| crystal | space group | system | method | remark | result |
|---|---|---|---|---|---|
| β-Si3N4 | P63/m | H interstitial defect, N↑ − N↓ equivalent to 1 μB at q = 0 and 0 μB at q = -1, higher-lying local minimum at q = -1 | DD-r²SCAN | one charge is never the lowest (negative U) | mass-weighted displacement ΔQ between the charge states (0/-1) 2.90 amu^½ Å; largest displacement of an atom between the charge states (0/-1) 0.74 Å |
| ZB GaAs | - | As-site vacancy, N↑ − N↓ equivalent to 0 μB at q = +3 and 1 μB at q = +2 | DD-r²SCAN | one charge is never the lowest (negative U) | mass-weighted displacement ΔQ between the charge states (+3/+2) 4.77 amu^½ Å; largest displacement of an atom between the charge states (+3/+2) 0.30 Å |
| baddeleyite-type HfO2 | - | P-for-O substitution, O site type: 3 × Hf at mean 2.08 Å, spin polarization 0 μB at q = +1 and 1 μB at q = 0 | DFT-HSE06 | it has rearranged away from the named sites; one charge is never the lowest (negative U) | mass-weighted displacement ΔQ between the charge states (+1/0) 5.22 amu^½ Å; largest displacement of an atom between the charge states (+1/0) 0.56 Å |
| V_O defect in the interface region of a-Al2O3 on a-SiO2 | - | 1.2 Å deep in the a-Al2O3 layer measured from interface 1, bonded to 3 Al | DFT-HSE06 | one site in one model; a nearby site is lower; a lower state of another sort isn't counted; includes a wider rearrangement of the stack; a lower structure may be missing; this method missed its lab check; includes rebonding | mass-weighted displacement ΔQ between the charge states (+2/0) 17.1 amu^½ Å |
| 4H-SiC | - | Au interstitial defect, N↑ − N↓ equivalent to 1 μB at q = 0 and 0 μB at q = -1, higher-lying local minimum at q = 0 | DFT-HSE06 | one charge is never the lowest (negative U) | mass-weighted displacement ΔQ between the charge states (0/-1) 1.52 amu^½ Å; largest displacement of an atom between the charge states (0/-1) 0.12 Å |
| monoclinic ZrO2 | P21/c | Rh-for-Zr substitution, N↑ − N↓ equivalent to 1 μB at q = 0 and 0 μB at q = -1 | DFT-HSE06 | - | mass-weighted displacement ΔQ between the charge states (0/-1) 1.34 amu^½ Å; largest displacement of an atom between the charge states (0/-1) 0.10 Å |
| beta-Ga2O3 | C2/m | Te-for-O substitution, O site type: 3 × Ga at mean 1.91 Å, spin polarization 1 μB at q = +1 and 0 μB at q = 0 | DD-r²SCAN | one charge is never the lowest (negative U) | mass-weighted displacement ΔQ between the charge states (+1/0) 3.83 amu^½ Å; largest displacement of an atom between the charge states (+1/0) 0.27 Å |
| diamond-cubic Ge | - | Ge vacancy, N↑ − N↓ equivalent to 2 μB at q = -2 and 1 μB at q = -3 | DD-r²SCAN | the spin is unsure | mass-weighted displacement ΔQ between the charge states (-2/-3) 2.09 amu^½ Å; largest displacement of an atom between the charge states (-2/-3) 0.08 Å |
| diamond cubic Si | - | Cu interstitial defect, N↑ − N↓ equivalent to 0 μB at q = +1 and 1 μB at q = 0 | DFT-r2SCAN | depends on the cell's size | mass-weighted displacement ΔQ between the charge states (+1/0) 0.22 amu^½ Å; largest displacement of an atom between the charge states (+1/0) 0.01 Å |
| Si vacancy near the interface of HfO2/SiO2 on Si0.75Ge0.25(001) strained to Si | - | 7.3 Å into the Si0.75Ge0.25 from interface 1, the upper (001) face of Si0.75Ge0.25 against SiO2, at a site bonded to 2 Ge + 2 Si | DFT-HSE06 | one site in one model; one charge is only metastable; not converged with the cell's size; a charge may be bound only by the small cell; an unsure charge correction; this method missed its lab check; includes rebonding | mass-weighted displacement ΔQ between the charge states (-2/-4) 9.9 amu^½ Å |
| alpha-GaN | - | Ag interstitial defect, N↑ − N↓ equivalent to 1 μB at q = +2 and 0 μB at q = +1 | HISS | - | mass-weighted displacement ΔQ between the charge states (+2/+1) 2.06 amu^½ Å; largest displacement of an atom between the charge states (+2/+1) 0.13 Å |
| V_O defect in the interface region of a-HfO2 on a-Al2O3 | - | distance to interface 2 = 0.5 Å, in a-HfO2, nearest neighbors 1 × Al, 3 × Hf | DFT-HSE06 | one site in one model; not converged with the cell's size; a lower structure may be missing; this method missed its lab check; includes rebonding | mass-weighted displacement ΔQ between the charge states (+2/0) 27.0 amu^½ Å |